Calculated properties

Formula & Case & Theory & Remark & Initial-state Ga 1s binding-energy shift (relative to its element's mean in the defect-free film) [eV] & Initial-state Ga 1s binding-energy shift (relative to the same atom without the defect) [eV] \\
\hline
low-density a-InGaZnO₄ (ρ = 5.53 g/cm³) & Ga atom (neighbours O at 1.80, 1.80, 1.88 and 1.91 Å; nearest metal Zn at 2.97 Å; 2.62 Å from the defect) at an O vacancy (charge +2; the missing O was bonded to 2 In and 1 Ga; nearest metals In at 2.1 Å, In at 2.5 Å, Ga at 2.6 Å, Ga at 3.2 Å and Zn at 3.6 Å) & DFT (r2SCAN) & not checked against measurements; a learned potential made the glass; includes a lasting rearrangement of the glass; without the cell's charged background, about 0.2 eV higher per unit of positive charge; with the core hole its sign may differ & 0.18 & 0.65 \\